Ca4MnO5 [I4/m]
functional: DFT-HSE06
calculated minimum direct energy gap: 4.38 eV

Cu2AgCsCl4 [I222]
functional: DFT-HSE06
calculated minimum direct energy gap: 4.20 eV

BaCa2As2O8 [R-3]
functional: DFT-HSE06
calculated minimum direct energy gap: 6.15 eV
crystallographic density D_x: 4.64 g cm⁻³
formation energy ΔE_cp relative to the most competing phases: 29 meV per atom

KReO4 [I41/a]
functional: DFT-HSE06
calculated minimum direct energy gap: 5.87 eV
crystallographic density D_x: 4.50 g cm⁻³
formation energy ΔE_cp relative to the most competing phases: -207 meV per atom
measured: density 4.68 g/cm³ (tetragonal)